Calculated properties

compound	space group	case	functional	remark	result
α-cristobalite SiO2(101) with 4.9 single silanols per nm²	-	Cl atom (bonded to Al; accepting 2 H bonds from O) of intact adsorbed AlMe2Cl, coverage 0.61 per nm²	PBEsol ΔSCF on r2SCAN+rVV10 geometries	its lab check passed, but had no case like this	chlorine 2p3/2 ionisation energy referred to the adsorbate-free surface's vacuum level after calibration against a single measured line 204.65 eV
the reaction CH3CHCH3* → CH3CCH3* + H* on Ni/Si-terminated NiSi(111)	-	-	rev-vdW-DF2	the barrier may be too low, as DFT didn't follow the whole path	r(C···H) of the scissile bond in the transition structure 1.93 Å; imaginary frequency of the transition state (magnitude, rigid slab) 573 1/cm; net Bader charge of the adsorbate at the transition state -0.89 e; change in forward activation energy on including zero-point energy -0.18 eV
surface reaction Al(CH3)3F(ads) + MoOF3(ads) → Al(CH3)2F(ads) + MoO(CH3)F3(ads) on Mo(110)	-	-	optB88-vdW//rev-vdW-DF2	this method puts whole depositions too far uphill; a pose with a barely broken bond is lower	reaction energy with each species adsorbed separately -0.36 eV
one Mo atom on free-standing monolayer h-BN with a 21.8° tilt boundary of pentagons and heptagons, with N-N bonds	-	-	HSE06+rVV10 on r2SCAN+rVV10 geometries	not checked against measurements; a trap on the path costs more to leave; from below, a trap on the path costs more to leave; the highest hop lies on one face, not in the crossing	through-sheet diffusion barrier from above, starting at the landing site 1.11 eV; E_a for penetration of the sheet from below, from the landing site 1.09 eV
Cu (copper)	#225	In-Pd complex formed by replacing two Cu atoms with one In and one Pd, 108-site supercell, 2.63 Å apart, on lattice sites 2.53 Å apart, sharing 4 host neighbours	r2SCAN	this method missed its lab check on indium's pairs in Cu and Ag	binding energy E_b (positive values indicate an attractive interaction) 0.088 eV
gaseous SiH2(OMe)	-	name: dihydrido(methoxo)silicon	r2SCAN-D4//ωB97X-D3(BJ)	not checked against measurements	IE_v 8.15 eV; adiabatic ionisation potential (AIP) 7.17 eV; electron affinity (vertical) 0.44 eV; EA_ad 1.16 eV; vertical detachment energy of the anion 1.83 eV
gas-phase reaction CH3CCH → CH2CCH + H	-	-	a collision-limit estimate on r2SCAN-D4//PBE0-D3(BJ) with Lindemann falloff	not checked against measurements	log k upper limit (base 10, k in s⁻¹) at 300 °C and 100 Pa N2 -15.7
wurtzite Al0.67Sc0.33N with Mg on 4.17% of the cation sites and O on 4.17% of the anion sites	-	stress-free, one quasi-random Al30Sc16Mg2N46O2 cell	r2SCAN+rVV10	this method missed its lab check	basal-plane high-frequency permittivity ε_∞,11, 3 ∥ c 4.91; optical dielectric constant along the c-axis 5.16
CaIrSi3	#107	r2SCAN structure	HSE06	-	average Fermi velocity 6.98 ×10⁵ m/s
gas-phase dissociative electron attachment e⁻ + RuCp(SiH3)(CO)2 → RuCp(SiH3)(CO)⁻ (rearranged) + CO	-	-	r2SCAN-D4//ωB97X-D3(BJ)	not checked against measurements	thermochemical reaction threshold ΔE(0 K) 0.76 eV
wurtzite InN	P63mc	O on N's site, with chemical potentials relative to the elements of -3.1 eV for O and -0.2 eV for N	r2SCAN with HSE06 band edges + a hydrogenic model with r2SCAN's band mass	an unsure finite-size correction; not checked against measurements	energy of formation for net charge 0 with the electron chemical potential at the VBM -0.67 eV
F adatom on the Si-terminated NiSi2(111) surface	-	2.0 F atoms/nm², most stable site	rev-vdW-DF2	this method missed its lab check on pure metals	adsorption energy (F taken from gaseous HF minus ½ H2, negative if exothermic) -1.53 eV
AlMe2Cl adsorbed on amorphous InGaZnO4 with 6.9 OH per nm²	-	coverage 0.86 per nm², intact	rev-vdW-DF2//r2SCAN+rVV10	not checked against measurements; one small patch, and a learned potential made the glass; counts from the monomer, though the vapour can be largely dimers; the surface is metastable, as it has a lower form; a bond of the surface opens	ΔE_ads (negative means binding) -1.96 eV
clean NiAl(110)	-	etch step HF(g) → F (on 1 Al) + H (on 1 Al and 2 Ni) (HF breaking its H-F bond), 0.92 nm² cell	r2SCAN+rVV10	-	r(F-H) at the TS, bond broken 1.14 Å; lower-bound estimate of the imaginary harmonic frequency at the transition state 804 1/cm
Al3Zr (zirconium trialuminide)	#139	randomly located aluminum vacancy defects (V_Al), D023 structure, 2.9 per 100 lattice sites, or 4% of the Al sites	PBEsol	-	volumetric mass density 4.13 g/cc; (V − V_perfect)/V_perfect at equal number of lattice sites (uncertainty ≥ 0.5 pp) -0.5 %
tetragonal (P42/nmc) Hf0.5Zr0.5O2 with Ce on 12.5% of the cation sites	-	clamped to the polar phase's (001) plane at 0% biaxial strain, in its own lowest orientation, one quasi-random Hf14Zr14Ce4O64 cell	r2SCAN+rVV10	-	cell volume per cation 34.39 Å^3; (σ_xx + σ_yy)/2 with z along the plane normal, tensile positive 1.3 GPa
monoclinic hafnium oxide	#14	silicon–fluorine complex (Si_Hf–F_O), charge +1, on the O site with 3 Hf at 2.04 to 2.14 Å, atom: Hf with 6 O at 2.03 to 2.22 Å and 1 F at 2.12 Å, 2.1 Å from the defect	HSE06 ΔSCF on r2SCAN geometries	such values missed their lab check, which had only other elements; the frozen core may make Hf's shifts 10 to 20% too large	Hf 4f core-level binding energy shift from the defect-free crystal 0.43 eV
Al3Sc (scandium trialuminide)	-	(243)-oriented surface, L12 structure, unreconstructed, vicinal to (111), lowest-energy edge termination in PBEsol at midway chemical potentials, whose least coordinated atom is Sc with 6 neighbours, with 0.33 more Sc atoms per period than the crystal and its terraces would have	PBEsol	not checked against measurements	specific surface energy (chemical potentials midway between the pure elements' limits) 1.60 J/m^2
polar Pca2₁ phase of HfO2 with 6.25 cat.% Ce	-	(111) film at 0% biaxial strain, one quasi-random Hf30Ce2O64 cell	r2SCAN+rVV10	-	crystallographic density 10.272 g/cc; effective infrared-active mode frequency 302 1/cm
alpha-alumina	-	beryllium interstitial migration, path: the lowest for long-range travel, charge +2	r2SCAN	not checked against measurements	migration energy 1.69 eV; migration volume ΔV_m = ∂E_m/∂P 4.2 Å^3; dE_m/dε for in-plane biaxial strain, (001) plane (ε > 0 in tension) -274 meV/%; min. dE_m/dε over orientations (uniaxial stress ∥ [100], tensile ε > 0) -123 meV/%; maximum strain derivative of the migration barrier over orientations, uniaxial stress along [100] (tensile strain positive) -44 meV/%
BN	F-43m	Na on B's site	r2SCAN	-	distance between Na and its nearest neighbor N in the -1 charge state 1.84 Å; off-center displacement of Na (charge state -1) 0.14 Å; distance between Na and its nearest neighbor N in the -2 charge state 1.86 Å; off-center displacement of Na (charge state -2) 0.01 Å
coincidence interface of C54 TiSi2(001) with two sheets of graphene	-	matched at 1:4 surface cells, rotated by 0.1°, graphene strained by -2.8% and -3.4%, with a the shortest axis and c the longest	r2SCAN	this method missed its lab check; an idealized interface; the partner is strained, as a thick film wouldn't be; a lower structure may exist	W_ad 0.07 J/m^2; work of separation, with each side retaining its own interfacial atoms 0.18 J/m^2
atomic O adsorbed on bare Ru(10-10)	-	coverage 1.09 per nm²	rev-vdW-DF2	the same calculation in r2SCAN+rVV10 missed its lab check	ΔE_ads (negative means binding) -5.96 eV; adsorption energy relative to ½ O2 -2.88 eV
WC (tungsten carbide)	#187	-	PBEsol + non-self-consistent spin-orbit coupling on rescaled r2SCAN geometries	not checked against measurements	area-normalised bulk conductance in the ballistic limit ([11-20] direction, 300 K) 0.298 ×10¹⁵ S/m²
single Zr adatom on a free-standing h-BN monolayer containing a single N vacancy	-	-	r2SCAN+rVV10	not checked against measurements; a trap on the path costs more to leave	through-sheet diffusion barrier from above, starting at the landing site 3.05 eV; E_a for penetration of the sheet from below, from the landing site 3.04 eV
H3O⁺-assisted HF attack on SiH2(OSiH3)–OSiH3 (molecular model of hydrogen silsesquioxane) in water with cleavage of the Si–O bond	-	3 further explicit waters, etchant at 1 mol/L, its parts already together, associative path	ωB97M-V/C-PCM//B3LYP-D4	this method missed its lab check; in ωB97M-V/SMD it lies below a neighboring minimum, so is no barrier from that side	TS2 free energy vs. free reactants (2 H transfers, 25 °C) 66.5 kJ/mol
dissociative (e,2e) reaction of gas-phase MoH3 leading to neutral MoH2 and the H⁺ ion	-	-	ωB97M-V//ωB97X-D3(BJ)	not checked against measurements	thermochemical reaction threshold ΔE(0 K) 15.91 eV
reaction Ir(EtCp)(cod)* → Ir(cyclo[C(CHCH3)CHCHCHCH])(cod)* + H* on Si-terminated IrSi(011) (axes b < a < c)	-	cod: 1,5-cyclooctadiene	harmonic transition-state theory on RPBE//rev-vdW-DF2	the barrier may be too low, as DFT didn't follow the whole path; the barrier may be far too high, as the path may not begin at the reactant's lowest pose; the reactant is unbound in this method, so this means little	log₁₀ of the forward rate constant k_f (s⁻¹) at 200 °C 10.7; log₁₀ of the forward rate constant k_f (s⁻¹) at 300 °C 11.1; log₁₀ of the forward rate constant k_f (s⁻¹) at 400 °C 11.3
wurtzite ZnO	P63mc	C migration by the interstitial mechanism, path: the lowest for long-range travel within one plane, charge +2	PBEsol	a rival form or path lies close; not checked against measurements	migration volume ΔV_m = ∂E_m/∂P -3.2 Å^3; dE_m/dε for in-plane biaxial strain, (001) plane (ε > 0 in tension) 75 meV/%; min. dE_m/dε over orientations (uniaxial stress ∥ [100], tensile ε > 0) -14 meV/%; maximum strain derivative of the migration barrier over orientations, uniaxial stress along [100] (tensile strain positive) 71 meV/%
the gas-phase reaction [ZnI2]2 → 2 ZnI2	-	-	a collision-limit estimate on CCSD(T)//PBE0-D3(BJ)	not checked against measurements	upper bound on log10(k∞/s⁻¹) at 200 °C 7.9; upper bound on log10(k∞/s⁻¹) at 300 °C 9.4; upper bound on log10(k∞/s⁻¹) at 400 °C 10.5
Sc substituting for Al at the metastable form of the coincidence interface of Al3Sc(111) with N-terminated wurtzite AlN(000-1)	-	most stable site, one antisite atom per 1.16 nm², matched at 4:13 surface cells, rotated by 13.9°, AlN strained by 3.2% and 3.2%	r2SCAN	an idealized interface, with no sites tried inside the AlN; the clean interface may be only metastable	smallest Sc-N interatomic spacing involving the antisite atom 2.09 Å; smallest Sc-Al interatomic spacing involving the antisite atom 2.73 Å; Sc-antisite magnetic moment (Hirshfeld) 0.00 Bohr magnetons; Voronoi atomic volume of the antisite Sc atom 19.2 Å^3
LaGaO3 with the perovskite structure	-	stress-free, space group Pnma, pseudocubic axes a ≤ b ≤ c, single domain at 0 K and fixed strain	PBEsol	not checked against measurements	dielectric constant along c between fields of ±1 MV/cm 27.6; P_ind along c (E = 1 MV/cm) 2.36 μC/cm2; stored energy density at 1 MV/cm along the c axis 1.17 J/cm³